B1 MgO, (N_O–B_Mg) defect complex, charge -2, atom: B with 1 N at 1.34 Å and 4 Mg at 2.50 to 2.51 Å, part of the defect
functional: r2SCAN ΔSCF
remark: such values missed their lab check, which had only other elements
core-level B 1s binding-energy shift (relative to B on Mg's site at charge +1): -6.78 eV
initial-state part of the B 1s shift (relative to B on Mg's site at charge +1): -5.96 eV
final-state (screening) part of the B 1s shift (relative to B on Mg's site at charge +1): -0.82 eV

rutile TiO2 with 1 Ga for Ti and 1 P for Ti in 16 formula units, lowest arrangement found, stress-free, space group P1, the ideal rutile cell's axes a ≤ b, single domain at 0 K and fixed strain
functional: r2SCAN+rVV10 with PBEsol's Born charges and ε∞
remark: this method missed its lab check; the rutile cell can't hold a distortion that may lower it; the cell is polar, so this may be a frozen ferroelectric's response; undoped rutile TiO2 comes out much too soft
lowest principal static permittivity: 123
middle principal static permittivity: 128
highest principal static permittivity: 181

4H-SiC in P63mc, Al on Si's site next to interstitial C, 4H polytype, charge +3, Cs symmetry
functional: PBEsol at r2SCAN's lattice
remark: further local modes may be missing
mean distance from C to 2 C neighbours (for the defect's C): 1.344 Å
mean distance from Al to 2 C neighbours (for the defect's Al): 1.870 Å

anatase TiO₂(001) hydroxylated to 4.7 terminal OH groups/nm², Cl atom (bonded to Si; one of 2 alike) of intact adsorbed SiCl4, coverage 0.78 per nm²
functional: r2SCAN ΔSCF on r2SCAN+rVV10 geometries
remark: not checked against measurements; the real surface's full reconstruction is left out
core-level Cl 2p3/2 binding-energy shift (relative to Cl bonded to Si in gaseous SiCl4): -1.66 eV
initial-state part of the Cl 2p3/2 shift (relative to Cl bonded to Si in gaseous SiCl4): -0.41 eV
final-state (screening) part of the Cl 2p3/2 shift (relative to Cl bonded to Si in gaseous SiCl4): -1.25 eV

C dangling bond (backed by three C) with added H near the interface of SiO2 on diamond(111), 0.9 Å into the diamond from interface 1
functional: r²SCAN
remark: one site in one model; a lower structure may be missing; not checked against measurements
passivation reaction energy (negative if exothermic) exchanging atoms with H2 molecules (Fermi level at mid-gap of diamond): -2.14 eV

F-adsorbed ZrN(100) (θ = 7.2 F/nm², initially adsorbate-free surface), reaction HF(g) → F(surface) + 1/2 H2(g), 0.84 nm² cell
functional: RPBE//r2SCAN+rVV10
remark: not checked against measurements
mean reaction energy (from zero up to this coverage): -1.74 eV

one excess In atom in hydrogenated a-SiCN at 21 at.% H, charge +1, Fermi level at mid-gap, mean over cells' lowest sites
functional: HSE06 on r2SCAN geometries
remark: not checked against measurements; the glass is a bond-switching model; the guest binds to a flaw of the glass in some cells; the glass settled further in some cells
solution energy (against a free In atom): -1.10 eV

Sn(CH₃O)Cl₃ + CH₃OH → Sn(CH₃O)₂Cl₂ + HCl (gas-phase protonolysis)
functional: ωB97M-V//ωB97X-D3(BJ)
Eckart tunneling factor at the highest transition state (100 °C): 1
Eckart tunneling factor at the highest transition state (200 °C): 1
Eckart tunneling factor at the highest transition state (300 °C): 1
Eckart tunneling factor at the highest transition state (400 °C): 1

In-Ga-Zn oxide (amorphous, 10:1:1 metal atomic ratio), O atom (bonded to 2 In and 2 Zn; 2.45 Å from the defect) at an O vacancy holding one H (charge -1; as H on metal; the missing O was bonded to 4 In; nearest metals In at 2.0 Å, In at 2.0 Å, In at 2.5 Å, In at 2.5 Å and Zn at 3.4 Å)
functional: r²SCAN
remark: not checked against measurements; a learned potential made the glass; it may ionize in a larger cell; metals trap two of the electrons, and in HSE06 such forms are almost never as stable as charge +1; without the cell's charged background, about 0.2 eV higher per unit of positive charge; with the core hole its sign may differ
initial-state O 1s binding-energy shift (relative to its element's mean in the defect-free film): 0.20 eV
initial-state O 1s binding-energy shift (relative to the same atom without the defect): 0.02 eV

a shorted capacitor of polar (Pca21) Hf0.5Zr0.5O2 (001) between Ti-ended TiN(111) electrodes, 8 cation planes thick, ordered alloy, rock-salt TiN strained to fit the film, abrupt single-domain model, polarization counted from cubic fluorite, with W in place of all the outermost cations and 1 O added for each outermost cation at its top interface, polarized away from the top interface
functional: r2SCAN+rVV10
remark: not checked against measurements; the film became distorted at an interface; the reference film became distorted at an interface
shift of the top interface's electron barrier from the stoichiometric interface's: 1.27 eV

α-quartz SiO₂, (Cuᵢ–Ga_Si) defect complex, charge -1, spin 1/2, about C1 symmetry, nucleus: O with 2 Si at 1.60 to 1.72 Å and 1 Cu at 2.29 Å, 2.29 Å from the atom with the most spin
functional: HSE
remark: this charge is never the stable one
net p spin on the atom (in its PAW sphere): 0.098 electrons

β-Si3N4 in P63/m, C on Si's site next to Ti on Si's site, charge 0, atom: N with 1 C at 1.47 Å, 1 Si at 1.75 Å and 1 Ti at 1.92 Å, 1.5 Å from the defect
functional: r²SCAN
Bader charge of N (ground state): -1.60 e
change in the Bader charge of N (from the perfect crystal): 0.71 e

baddeleyite (ZrO₂), Cr_Zr, charge -2, spin 2, about C1 symmetry, nucleus: Cr with 4 O at 1.98 to 2.12 Å, part of the defect and with the most spin
functional: HSE
remark: transition-metal guests' couplings missed their lab check; the orbital term is left out, and may be large
isotropic ⁵³Cr hyperfine coupling a: 15.9 MHz
axial ⁵³Cr hyperfine coupling b (A∥ = a + 2b): -5.18 MHz

gas-phase reaction (MeCp)PtMe3 + HBr → Pt(CH₃)₃Br + MeCpH, MeCpH: 1-methylcyclopentadiene
functional: ωB97X-D3(BJ)
Pt-Br distance (new bond in the first product): 2.46 Å
Pt-Br Mayer bond order (new bond in the first product): 0.74
Hirshfeld charge on the Pt in the first product: 0.49 e
H-C distance (new bond in the second product): 1.11 Å
H-C Mayer bond order (new bond in the second product): 0.92

reaction Ti(CH₃)Cl₃* → Ti(CH₂)Cl₃* + H* on Al-terminated Al₃Ti(110) precovered with 5.7 C₂H₅ per nm², 1.4 nm² cell
functional: RPBE//rev-vdW-DF2
remark: the layer rearranges into a higher form than its reference, and a lower one may exist; a lower path may have been missed
energy of the transition state relative to the gas-phase reactant: 3.61 eV

substitutional N on an O site with added H near the amorphous Al₂O₃/amorphous InGaZn₄O₇ interface, 0.3 Å into the amorphous Al2O3 from interface 1
functional: HSE
remark: one site in one model
net spin moment (charge state +4): 0.00 μB